ordered BiSbS$_{1.5}$Te$_{1.25}$Se$_{0.25}$ (Pm) was studied in HSE06+D3(BJ) (remark: doubtful: it includes the strain energy of another functional's geometry), where its energy of mixing from Bi2Sb2S3Te3 and Bi2Sb2S3Se3 in the R3m structure equals -4.519 meV/atom.